An O atom (bonded to 2 In and 2 Zn; 3.27 Å from the defect) at an O vacancy holding one H (charge +1; as H on metal; the missing O was bonded to 1 In and 3 Zn; nearest metals Zn at 2.0 Å, Zn at 2.2 Å, In at 2.6 Å, Zn at 2.7 Å and Zn at 3.2 Å) in amorphous In-Zn oxide (In:Zn = 1:5) was studied in HSE06 on r²SCAN geometries (remark: such values missed their lab check; a learned potential made the glass), where its electric quadrupole coupling constant C_Q of the O-17 nucleus equals -2.52 MHz. A hydrogen–yttrium defect pair (H_i–Y_Zr) in monoclinic zirconia (charge +1, spin 1/2, about C1 symmetry, nucleus: O with 3 Zr at 2.06 to 2.14 Å, 4.96 Å from the atom with the most spin) was studied in r²SCAN on HSE06 geometries (remark: a lower, rearranged state exists; in a test radical the isotropic part was over 25% off the all-electron value), where its ¹⁷O isotropic hyperfine coupling constant equals -5.60 MHz and its anisotropic part b of the ¹⁷O hyperfine interaction (A∥ = a_iso + 2b) equals -5.59 MHz.